Compound, Symmetry, Theory, Cell volume per atom [Å3/atom]
Y₄NiPd₃, "Pmm2, no. 25", r²SCAN, 21.8
VSbO₂Cl, "P2₁/m, no. 11", r2SCAN+U, 15.9
Sc₂NiPt, "P4/mmm, no. 123", r²SCAN, 16.8
Rb₂LiBiF₆, "Fm3̄m, no. 225", r²SCAN, 16.3